crystal  space group  method  calculated band gap [eV]
NaSiSe2  P-1  hybrid DFT (HSE06)  2.54
Pt5GeSb  P4/mmm  DFT (r2SCAN)  0.00